Simulation summary

ordered Mg0.5Zn0.5Sc2O4 (R3m, #160) by GGA-PBEsol (remark: doubtful: two programs disagree under PBEsol) -> hole effective mass mh* harmonically averaged over directions 8.342 mₑ
RbAg2CuS2 (I4/mmm, #139) by mBJ -> hole effective mass mh* harmonically averaged over directions 1.008 mₑ
Cu3In2ScO6 (C2/m, #12) by HSE (remark: doubtful) -> hole effective mass mh* harmonically averaged over directions 2.334 mₑ
ordered K0.5Rb1.5AgSb (Pm, #6) by r²SCAN -> hole effective mass mh* harmonically averaged over directions 2.115 mₑ, frequency of the highest optical mode at Γ in the computed cell 188.4 cm-1, energy relative to the composition-weighted average of Rb2AgSb and K2AgSb in their Cmcm forms 2.636 meV/atom
Na2HgSiTe4 (I-42m, #121) by LDA (remark: doubtful: the gap is so narrow that the bands may be inverted) -> hole effective mass mh* harmonically averaged over directions 0.778 mₑ
NaLiHg2I6 (Cm) by GGA-PBEsol -> hole effective mass mh* harmonically averaged over directions 0.510 mₑ, frequency of the highest optical mode at Γ in the computed cell 216.2 cm-1, energy relative to the composition-weighted average of NaHgI3 and LiHgI3 in their C2/m forms 3.372 meV/atom
BaMgAg2Te2F2 (P4mm) by GGA-PBEsol (remark: doubtful: the gap is so narrow that the bands may be inverted) -> hole effective mass mh* harmonically averaged over directions 0.552 mₑ
LiCu2SbS4 (I-42m, #121) by r2SCAN+SOC -> hole effective mass mh* harmonically averaged over directions 0.389 mₑ
ordered Mg0.2Zn0.8Se (I-4m2, #119) by GGA-PBEsol -> hole effective mass mh* harmonically averaged over directions 0.276 mₑ, GH 24.66 GPa, Young's modulus (Voigt–Reuss–Hill average) 65.20 GPa, c11 102.3 GPa, c12 29.80 GPa
LaAl2LuO6 (P3m1) by r2SCAN+D3(BJ) -> hole effective mass mh* harmonically averaged over directions 1.664 mₑ
RbBrF2 (P63/mmc, #194) by GGA-PBEsol -> hole effective mass mh* harmonically averaged over directions 2.689 mₑ, c11 21.10 GPa, c12 11.63 GPa, c13 13.03 GPa, c33 23.19 GPa
Ag2HfCl6 (R-3, #148) by GGA-PBEsol (remark: doubtful) -> hole effective mass mh* harmonically averaged over directions 2.003 mₑ
In4HfO8 (C2/m) by LDA (remark: doubtful) -> hole effective mass mh* harmonically averaged over directions 4.141 mₑ
MgTiF6 (magnesium hexafluorotitanate) (C2/m, #12) by r²SCAN (remark: doubtful) -> hole effective mass mh* harmonically averaged over directions 3.099 mₑ
ordered TlCd0.5Zn0.5F3 (P4/mmm, #123) by GGA-PBEsol (remark: doubtful) -> hole effective mass mh* harmonically averaged over directions 0.890 mₑ
ordered SeIBr0.75Cl0.25 (P1, #1) by LDA -> hole effective mass mh* harmonically averaged over directions 0.841 mₑ
Mg3HgS4 (Cmmm) by r²SCAN (remark: doubtful) -> hole effective mass mh* harmonically averaged over directions 0.488 mₑ
ordered Ga0.75Al0.25P0.5Sb0.5 (Pmm2, #25) by r2SCAN+rVV10 -> hole effective mass mh* harmonically averaged over directions 0.166 mₑ
LuVSe4 (I41/a, #88) by r²SCAN (remark: doubtful: the gap is so narrow that the bands may be inverted) -> hole effective mass mh* harmonically averaged over directions 1.103 mₑ
CuC2N3 (copper(I) dicyanamide) (Cmcm, #63) by optB88-vdW (remark: doubtful) -> hole effective mass mh* harmonically averaged over directions 1.015 mₑ
ordered Mg0.5Hg0.5S (R-3m, #166) by LDA -> hole effective mass mh* harmonically averaged over directions 0.945 mₑ
Na3Cd2Cl7 (I4/mmm) by r2SCAN+D3(BJ) (remark: doubtful) -> hole effective mass mh* harmonically averaged over directions 2.059 mₑ
Sr2H4SeS3 (Cm, #8) by rVV10 (remark: doubtful) -> hole effective mass mh* harmonically averaged over directions 0.818 mₑ
Ca4SOF4 (C2/m, #12) by r2SCAN+D3(BJ)-ATM (remark: doubtful) -> hole effective mass mh* harmonically averaged over directions 1.316 mₑ